Calculated properties

gaseous CrO2H2⁻, doublet, anion of: dihydridodioxochromium by ωB97X-D3(BJ) => Hirshfeld charge on the Cr atom 0.36 e, Hirshfeld charge on each O atom -0.49 e, Hirshfeld charge on each H atom -0.19 e, Hirshfeld spin population on the Cr atom 1.08, Hirshfeld spin population on each O atom -0.04, Hirshfeld spin population on each H atom 0.00
a 6-atom Au cluster on α-cristobalite SiO2(101) with 4.9 F per nm², lowest form found, unreacted with the surface by DFT (PBEsol) (remark: the same calculation in r2SCAN+rVV10 missed its lab check; a cluster changed between flat and heaped in this method; the flat form isn't level) => binding energy per atom against isolated adatoms (positive if bound) 2.13 eV, energy to detach one atom as an isolated adatom 3.40 eV, energy per atom relative to the bulk metal 1.49 eV, binding energy per atom against free atoms (positive if bound) 2.24 eV, energy to split into adsorbed clusters of 4 and 2 atoms 3.04 eV, energy to split into adsorbed clusters of 3 and 3 atoms 4.50 eV
adsorbed Al(CH$_2$CHCH$_2$)(C$_2$H$_5$) on Al/Ir-terminated IrAl(110) by rev-vdW-DF2 => shortest bond from adsorbate Al to surface Ir 2.54 Å, shortest bond from adsorbate Al to surface Al 2.60 Å, shortest bond from adsorbate C to surface Al 2.34 Å, shortest bond from adsorbate C to surface Ir 2.20 Å, longest Al-C bond length within the adsorbate 2.18 Å, longest C-C bond length within the adsorbate 1.53 Å
Rh [Fm-3m], Ge on Rh's site next to a vacancy of Rh, in the lowest form on its migration path by DFT (PBEsol) (remark: this method missed its lab check) => relaxation volume -4.3 Å³